{"formula": "single-layer MoS2", "case": "one impact of a neutral 5 eV H atom, incident along the normal, aimed at a point 0.1 Å from the highest Mo atom, on a line that passes 1.77 Å from S at the top and 1.80 Å from S at the top, slab at 0 K, depths below the host's highest atom, negative above it", "xc": "r2SCAN molecular dynamics", "remark": "one trajectory, not a mean", "kinetic energy (KE) of the substrate atoms at a simulation time of 0.3 fs [eV]": 0.00, "kinetic energy (KE) of the substrate atoms at a simulation time of 2.3 fs [eV]": 0.00, "kinetic energy (KE) of the substrate atoms at a simulation time of 4.4 fs [eV]": 0.00, "kinetic energy (KE) of the substrate atoms at a simulation time of 6.4 fs [eV]": 0.00, "kinetic energy (KE) of the substrate atoms at a simulation time of 8.6 fs [eV]": 0.00, "kinetic energy (KE) of the substrate atoms at a simulation time of 10.4 fs [eV]": 0.07}
{"formula": "Cu(111) without adsorbates", "case": "one impact of a neutral 25 eV Cl atom, incident at 90° to the surface plane, undeflected path 0.71 Å from one Cu and 1.90 Å from a second, both in the topmost layer, target temperature 0 K, depth increasing inward from the highest host atom", "xc": "r2SCAN molecular dynamics", "remark": "one trajectory, not a mean", "kinetic energy (KE) of the substrate atoms at a simulation time of 176.8 fs [eV]": 8.21}
{"formula": "(0001)-oriented graphite", "case": "one impact of a neutral 14 eV Ar atom, incident axis tilted 45° from the surface normal, two top-layer C atoms 1.47 and 0.92 Å off axis, slab T = 0 K, depth from the top host atom (+ below, − above)", "xc": "r2SCAN molecular dynamics", "remark": "one trajectory, not a mean", "kinetic energy (KE) of the substrate atoms at a simulation time of 1.3 fs [eV]": 0.00, "kinetic energy (KE) of the substrate atoms at a simulation time of 9.2 fs [eV]": 0.00, "kinetic energy (KE) of the substrate atoms at a simulation time of 17.2 fs [eV]": 0.01, "kinetic energy (KE) of the substrate atoms at a simulation time of 25.4 fs [eV]": 0.16, "kinetic energy (KE) of the substrate atoms at a simulation time of 34.8 fs [eV]": 1.53, "kinetic energy (KE) of the substrate atoms at a simulation time of 46.1 fs [eV]": 3.34}
{"formula": "Cl/Si(100)-(2×1) (two Cl per dimer, one on each atom)", "case": "one impact of a neutral 15 eV Ar atom, incident along the normal, aimed at a point 0.1 Å from the middle of the widest gap between the top atoms, on a line that passes 1.90 Å from Si 1.2 Å below the top and 0.15 Å from Si 2.5 Å below the top, slab at 0 K, depths below the host's highest atom, negative above it", "xc": "r2SCAN molecular dynamics", "remark": "the total energy wasn't well conserved; one trajectory, not a mean", "kinetic energy (KE) of the substrate atoms at a simulation time of 533.4 fs [eV]": 2.73, "kinetic energy (KE) of the substrate atoms at a simulation time of 575.4 fs [eV]": 2.05}